At the HSE06, as a correction to r²SCAN level, an orthorhombic perovskite scandium aluminate(112) slab (against: SiC) shows an ionization energy I from DFT-HSE06 of 8.39 eV and an E_vac − E_C (HSE06) of 1.77 eV.
According to HSE06, as a correction to r²SCAN+rVV10, a rhombohedral NiZnF6(01-12) slab (R-3, no. 148) has an ionization energy I from DFT-HSE06 of 11.62 eV and an E_vac − E_C (HSE06) of 7.90 eV.
At the HSE06, as a correction to r²SCAN+rVV10 level, an orthorhombic VTaO2F6(010) slab (Amm2, no. 38) shows an ionization energy I from DFT-HSE06 of 11.00 eV and a HSE06 electron affinity of the most stable surface of 6.86 eV.
According to HSE06, as a correction to r²SCAN+rVV10, the (100) surface plane of orthorhombic InO(OH) (indium oxyhydroxide) (Pmn2_1, no. 31) has an ionization energy I from DFT-HSE06 of 7.25 eV and an E_vac − E_C (HSE06) of 3.53 eV.
At the HSE06, with the vacuum from r²SCAN+rVV10 level, a vacancy-ordered double perovskite potassium hexachlorotitanate(111) slab shows an ionization energy I from DFT-HSE06 of 7.58 eV and a HSE06 electron affinity of the most stable surface of 4.19 eV.
According to HSE06, as a correction to r²SCAN+rVV10, an orthorhombic ZnMg2Rb3As3(001) slab (Cmcm, no. 63) has an ionization energy I from DFT-HSE06 of 1.62 eV and a HSE06 electron affinity of the most stable surface of 0.25 eV.
According to HSE06, as a correction to r²SCAN+rVV10, a triclinic Al4LiCsSb2Te4(001) slab (P1, no. 1) has an ionization energy I from DFT-HSE06 of 2.03 eV and a HSE06 electron affinity of the most stable surface of 0.17 eV.
At the HSE06, as a correction to r²SCAN+rVV10 level, a trigonal Cd7PbCl12F6(0001) slab (P312, no. 149) shows an ionization energy I from DFT-HSE06 of 8.96 eV and a HSE06 electron affinity of the most stable surface of 5.82 eV.
According to HSE06, as a correction to r²SCAN+rVV10, the (001) surface of AlVO4 (C2/m) has an ionization energy I from DFT-HSE06 of 8.29 eV and a HSE06 electron affinity of the most stable surface of 4.45 eV.
At the HSE06, as a correction to r²SCAN+rVV10 level, a tetragonal MoNa4O4Te(101) slab (P-42m, no. 111) (against: GaAs) shows an ionization energy I from DFT-HSE06 of 4.73 eV and an E_vac − E_C (HSE06) of 1.73 eV.
According to HSE06, as a correction to r²SCAN+rVV10, a hexagonal IrRhRb3I9(10-10) slab (P-6m2, no. 187) (against: TiO2) (remark: about 0.5 eV more on a face of like energy) has an ionization energy I from DFT-HSE06 of 5.73 eV and an E_vac − E_C (HSE06) of 3.92 eV.
According to HSE06, as a correction to r²SCAN+rVV10, the (010) surface plane of orthorhombic CuAlTe2 (copper aluminum ditelluride) (Pna2_1, no. 33) has an ionization energy I from DFT-HSE06 of 5.44 eV and a HSE06 electron affinity of the most stable surface of 3.30 eV.
According to HSE06, as a correction to r²SCAN+rVV10, an orthorhombic Zn4S4HCl(010) slab (Pmn2_1, no. 31) has an ionization energy I from DFT-HSE06 of 8.23 eV and a HSE06 electron affinity of the most stable surface of 4.95 eV.
According to HSE06, as a correction to r²SCAN, the (010) surface plane of monoclinic LaTaO4 (lanthanum tantalate) (C2/c, no. 15) (against: InP) has an ionization energy I from DFT-HSE06 of 7.91 eV and an E_vac − E_C (HSE06) of 2.26 eV.
At the HSE06, as a correction to r²SCAN+rVV10 level, a tetragonal CuLiNaRbTe2(001) slab (P-4m2, no. 115) shows an ionization energy I from DFT-HSE06 of 1.76 eV and a HSE06 electron affinity of the most stable surface of -0.42 eV.
According to HSE06, as a correction to r²SCAN+rVV10, the (100) surface of Ga(OH)2F (P212121) (against: InP) (remark: about 0.6 eV more on a face of like energy) has an ionization energy I from DFT-HSE06 of 9.38 eV and an E_vac − E_C (HSE06) of 3.41 eV.
According to HSE06, as a correction to r²SCAN+rVV10, the (10-10) surface plane of hexagonal GaO(OH) (gallium oxyhydroxide) (P6_3mc, no. 186) (remark: the crystal distorts in a learned potential) has an ionization energy I from DFT-HSE06 of 8.25 eV and a HSE06 electron affinity of the most stable surface of 2.84 eV.
At the HSE06, as a correction to r²SCAN+rVV10 level, a monoclinic Al4LiFrSb2Te4(001) slab (C2, no. 5) shows an ionization energy I from DFT-HSE06 of 4.41 eV and an E_vac − E_C (HSE06) of 2.29 eV.
At the HSE06, as a correction to r²SCAN+rVV10 level, an orthorhombic Ba2AsF(110) slab (Pca2_1, no. 29) shows an ionization energy I from DFT-HSE06 of 3.39 eV and a HSE06 electron affinity of the most stable surface of 1.56 eV.
At the HSE06, as a correction to r²SCAN+rVV10 level, the (010) surface of Cs2LiAlAsP (Cmce) shows an ionization energy I from DFT-HSE06 of 1.49 eV and a HSE06 electron affinity of the most stable surface of -0.54 eV.
According to HSE06, as a correction to r²SCAN+rVV10, the (100) surface of AgGa11O12F12 (C2) has an ionization energy I from DFT-HSE06 of 9.61 eV and an E_vac − E_C (HSE06) of 7.18 eV.
According to HSE06, as a correction to r²SCAN, a triclinic Th2B2O7(010) slab (P-1, no. 2) (against: SiC) has an ionization energy I from DFT-HSE06 of 7.47 eV and an E_vac − E_C (HSE06) of 1.13 eV.
At the HSE06, as a correction to r²SCAN+rVV10 level, the (001) surface plane of triclinic Li2Cr2O7 (lithium dichromate) (P-1, no. 2) shows an ionization energy I from DFT-HSE06 of 9.22 eV and a HSE06 electron affinity of the most stable surface of 5.45 eV.
According to HSE06, as a correction to r²SCAN+rVV10, a monoclinic ScBiO4(101) slab (P2/c, no. 13) (remark: about 1.5 eV less on a face of like energy) has an ionization energy I from DFT-HSE06 of 8.07 eV and a HSE06 electron affinity of the most stable surface of 5.15 eV.